Fe4PdNi7 (P-1) was studied in EAM (force field), where its bulk modulus equals 148 GPa.
Within rVV10, RhNi3Se8 (P-3m1) is found to have a bulk modulus of 59 GPa.
Within GGA-PBEsol, In2BSb3 (I-4m2) is found to have a bulk modulus of 54 GPa.
ScAg2InO4 (P-3m1) was studied in MACE-MPA-0 (machine-learned potential), where its bulk modulus equals 107 GPa.